Calculated properties

RPBE//rev-vdW-DF2 predicts that the SiCl4 adsorbate on Rh(211) (remark: the same calculation in rev-vdW-DF2 missed its lab check) has a binding energy to the surface (negative if bound) of 0.25 eV and a formation energy relative to HCl(g), SiH4(g) and H2(g) of -2.50 eV.
HISS predicts that N on O's site in amorphous In2O3 (at an O site originally bonded to In at 2.06 Å, In at 2.13 Å, In at 2.21 Å, In at 2.44 Å, Fermi level at the conduction band minimum, against ½N2 and ½O2) (remark: a learned potential made the glass; not checked against measurements, and a related check on crystals missed; one site in one model) has an E_f (q = +1) of 5.50 eV and an E_f (q = -1) of 4.03 eV.
HSE06-D3(BJ) on r2SCAN+rVV10 geometries predicts that a single H2O molecule on a free-standing h-BN monolayer with a pore formed by removing one six-membered ring and passivating each of the 6 edge atoms with one H (at the transition state for permeation) has a computed Γ–Γ electronic gap with 72 membrane atoms per supercell of 5.46 eV.
HSE06 on r2SCAN geometries gives a Ga atom (neighbours O at 1.80, 1.85 and 1.89 Å; nearest metal Zn at 2.73 Å; 2.25 Å from the defect) with the most spin in its sphere at an O vacancy holding one H (charge 0; as H on metal; the missing O was bonded to 2 In, 1 Ga and 1 Zn; nearest metals Zn at 2.1 Å, In at 2.2 Å, In at 2.2 Å, Ga at 2.2 Å and Zn at 3.4 Å) in amorphous In-Ga-Zn oxide (In:Ga:Zn = 2:1:3) (remark: not checked against measurements; a learned potential made the glass; this method's Ga and In couplings were 30 to 70% too small in two measured radicals; the isotropic part lacks core polarization; this form is never the stable one in HSE06) an isotropic hyperfine parameter for ⁶⁹Ga of 996 MHz, a principal hyperfine parameter Aii(⁶⁹Ga), smallest by absolute value of 934 MHz, an intermediate-magnitude ⁶⁹Ga A-tensor principal component of 937 MHz and a largest-magnitude principal value of the ⁶⁹Ga hyperfine tensor of 1118 MHz.
HSE gives a Rh(Si) center in zinc-blende SiGe (space group F-43m) (chemically ordered alloy, total spin moment of 0 μ_B in the +1 charge state and 1 μ_B in the 0 charge state) (remark: the same atoms are lower as another defect; such values missed their lab check) an emission linewidth at 0 K for electron capture by the +1 charge state of 0.09 eV and a PL FWHM (0 K, hole capture, initial charge 0) of 0.10 eV.
HSE gives Be-substituted wurtzite Al0.75Sc0.25N, 18.8% on cation sites, with 6.25% of N sites vacant to compensate (σ = 0, single SQS configuration, Al27Sc12Be9N45) (remark: the same calculation in r2SCAN+rVV10 missed its lab check) a thickness-extensional coupling factor squared, k_t² of 23.0 %.
harmonic transition-state theory on r2SCAN+rVV10//rev-vdW-DF2 predicts that Br atom transfer from adsorbed SiBrCl2 to the Si-terminated (112) surface of tetragonal WSi2, leaving SiCl2* (remark: the same calculation in rev-vdW-DF2 missed its lab check on barriers; the saddle is mainly another motion than the bond's breaking) has a log₁₀ of the forward rate constant kf (s⁻¹) at 200 °C of 10.3, a log₁₀ of the forward rate constant kf (s⁻¹) at 300 °C of 10.6, a log₁₀ of the forward rate constant kf (s⁻¹) at 400 °C of 10.8 and a 300 °C reverse rate constant per site at unit coverages, log10(k/s⁻¹) of 6.0.
LAK on r2SCAN geometries gives an O atom (bonded to 3 In and 1 Ga; 2.58 Å from the defect) (the higher in coupling of 2 such) at an O vacancy holding one H (charge +1; as H on metal; the missing O was bonded to 2 In and 2 Ga; nearest metals Ga at 2.1 Å, In at 2.2 Å, In at 2.2 Å, Ga at 2.4 Å and In at 3.5 Å) in amorphous In-Ga-Zn-O (In:Ga:Zn = 3:2:1) (remark: such values missed their lab check; a learned potential made the glass) a NQCC C_Q for ¹⁷O of 2.83 MHz.
B2GP-PLYP-D3(BJ)//ωB97X-D3(BJ) gives gaseous OsO2 (name: osmium dioxide) (remark: not checked against measurements) an IP_ad of 9.78 eV, an EA_vert of 2.56 eV and an AEA of 2.82 eV.
rev-vdW-DF2 predicts that the reaction IrI* → Ir* + I* on Si-terminated IrSi(011) (axes b < a < c) (remark: this method missed its lab check; the top lies below the separated reactants or products) has a barrier height from the adsorbed reactant to the transition state of 0.54 eV.
rev-vdW-DF2 gives the reaction AlH(CH3)2* + TaF5* → AlH(CH3)2F* + TaF4* on Al-terminated Al3Ta(110) (remark: this method missed its lab check) an ETS − EIS, with the reactants adsorbed separately as the initial state of 0.65 eV.
r2SCAN+rVV10 predicts that the reaction Si-H* + Mo(C6H6)2 → Si-Mo(C6H6)(C6H6·H)* on Si(100)-(2×1), with one H on each dimer atom (1.18 nm² cell) has an interatomic distance across the newly formed H–C bond in the relaxed product of 1.09 Å and an interatomic distance across the newly formed Mo–Si bond in the relaxed product of 2.68 Å.
r2SCAN+rVV10 predicts that an MFM capacitor at 0 V (ferroelectric: Pca21 ZrO2 (111), both electrodes: Cu (111)) (6 cation planes thick, fcc Cu strained to fit the film, abrupt single-domain model, polarization counted from cubic fluorite, at the interface that the polarization points toward) (remark: not checked against measurements; the electrode is strained by up to 5.3%) has an areal density of contacts between oxygen in the film and copper in the electrode of 6.6 per nm², a shortest O(film)–Cu(electrode) distance of 2.00 Å, a mean interfacial bond length between film O and electrode Cu of 2.09 Å, an areal density of contacts between zirconium in the film and copper in the electrode of 32.8 per nm², a shortest Zr(film)–Cu(electrode) distance of 2.89 Å and a mean interfacial bond length between film Zr and electrode Cu of 3.26 Å.
r²SCAN predicts that Ga-doped Ge (Fd-3m, 3.4×10²⁰ cm⁻³, 0.781 at.% substitutional Ga) (non-SOC calculation, ordered array of neutral impurities, host at its undoped r2SCAN lattice constants, conduction band edge defined at L) (remark: the same calculation in HSE06 missed its lab check) has a rigid-band blue shift of the absorption edge of the undoped host at the same hole density of 0.421 eV, an optical effective mass of the undoped host at the same hole concentration in the rigid-band approximation of 0.267 m0 and a bare plasma energy for the same number of holes in the rigid bands of the undoped host of 1.33 eV.
r2SCAN+rVV10 gives the band of the bend of NH bonded to three Al (12 modes per cell) on AlN(10-10), with one F on each top Al and one H on each top N (0.9 nm² supercell) an intensity-weighted band centre (harmonic) of 938 cm^-1 and a harmonic wavenumber after deuteration (H → D) of 723 cm^-1.
HSE06 on r2SCAN geometries gives a Ga atom (bonded to 4 O; 3.57 Å from the defect) at an O vacancy holding two H (charge +2; as one H on metal and a hydroxyl; the missing O was bonded to 2 In and 2 Zn; nearest metals In at 1.9 Å, In at 2.1 Å, Zn at 2.4 Å, Zn at 3.1 Å and Ga at 3.6 Å) in low-density a-InGaZnO4 (ρ = 5.53 g/cm³) (remark: such values missed their lab check; a learned potential made the glass) a ⁷¹Ga quadrupole coupling constant (C_Q) of 14.2 MHz.
ωB97M-V/SMD//B3LYP-D4 gives the second transition state in the aqueous cleavage of the Si-Si bond of Si(OH)3-SiH3 (a cluster model of silicon) by H3PO4 (3 further explicit waters, etchant at 1 mol/L, associative path; at this point: Si-Si breaks and 3 H transfers) a WBI of the Si–Si bond to the leaving group of 0.19, an IAO charge on the central Si atom of 1.89 e and an intrinsic atomic orbital (IAO) charge of the departing silicon of -0.29 e.
HSE06 ΔSCF on r2SCAN+rVV10 geometries predicts that a surface Mg atom (bonded to 5 O; 2.2 Å below the adsorbate-free surface's top heavy atom) beside intact adsorbed ZrCl4 on pristine MgO(100) (surface coverage 0.71 nm⁻²) (remark: its lab check passed, but had no case like this; its calibration, in a metal, may not carry over; a bond of the surface opens) has an EB(Mg 2p3/2) (adsorbate-free surface E_vac = 0, calibrated to one experimental line) of 53.64 eV.
r2SCAN+rVV10 gives Na/1H-MoTe2 monolayer with one upper-face Te monovacancy (one Na atom, no substrate) (landing site for approach from below) (remark: this method missed its lab check) a height relative to the layer mid-plane (negative below) of -2.62 Å.
transition-state theory on r2SCAN+rVV10 gives the reaction Ru(C6H6)(chd) → C12H13Ru* + H* (by C-H scission; Ru(C6H6)(chd) = (benzene)(1,3-cyclohexadiene)ruthenium) at a full inhibitor layer of acetic acid (bound by AcOH → C2H3O2* + ½ H2; 7.6 per nm²), less one molecule per cell, on bare ruthenium(0001) (cell footprint 1.57 nm², gas pressure set to 10 Pa) (remark: not checked against measurements; with estimated vibrations) an Ea(from adsorbed state, 250 °C) in the Arrhenius rate law of 2.03 eV, a log10 of the first-order pre-exponential factor for reaction of the adsorbed species in s⁻¹ at 250 °C of 12.9, a common logarithm of the forward reaction rate coefficient (per second, from the adsorbed state) at 250 °C of -6.7, a log10(k_rev/s⁻¹) at 250 °C of 7.8 and a lg of the reactive collision probability at the surface at 250 °C of -20.6.
HISS predicts that N_O in amorphous In-Zn oxide (In:Zn = 5:1) (O site originally coordinated by three In at 2.09, 2.10 and 2.16 Å, Fermi level at the CBM, relative to ½N2 and ½O2) (remark: a learned potential made the glass; not checked against measurements, and a related check on crystals missed; one site in one model; may include the glass's own relaxation) has an E_f (q = +1) of 5.24 eV and an E_f (q = -1) of 4.18 eV.
RPBE//r2SCAN+rVV10 gives the reaction SiMe3(NMe2) → SiMe3* + NMe2* (SiMe3(NMe2) = (dimethylamino)trimethylsilane) on bare platinum(111) (1.07 nm² surface unit cell) (remark: not checked against measurements; its electronic state is in doubt) a reaction energy before product desorption, relative to the separated reactants, with the surface annealed of 0.49 eV.
ωB97M-V//r2SCAN+rVV10 predicts that bis(ethylcyclopentadienyl)ruthenium adsorbed on a full inhibitor layer of HCOOH (bound by HCOOH + OH* → CHO2* + H2O; 4.1 per nm²), less one molecule per cell, on amorphous SiO2 with 4.1 OH per nm² (1.45 nm² cell) (remark: not checked against measurements; one patch of a glass that a learned potential made; the slab has a lower form) has a ΔE_ads for the molecularly adsorbed state (negative = stable) of -0.95 eV.
HSE predicts that the H(i)–F(O) complex in HZO (HfZrO4) (space group Pc) (polar orthorhombic phase, Hf and Zr in alternate (001) planes, charge -1, spin 1/2, on the O site with 1 Hf and 2 Zr at a mean 2.11 Å, about C1 symmetry, nucleus: Zr with 6 O at 2.12 to 2.48 Å, 1 F at 2.15 Å and 1 H at 2.16 Å, with the most spin) (remark: hardly checked against measurements for such a metal; this charge is never the stable one; the orbital term is left out, and may be large; the isotropic part lacks core polarization) has a b(⁹¹Zr) (axial hf coupling, A∥ = a + 2b) of -11.8 MHz.